Calculated properties

Within PBEsol, transgranular (lattice) diffusion of W in fcc Rh (remark: the same calculation in r2SCAN missed its lab check) is found to have a vacancy-mediated migration barrier of substitutional W on Rh sites, as an W–vacancy pair of 2.48 eV.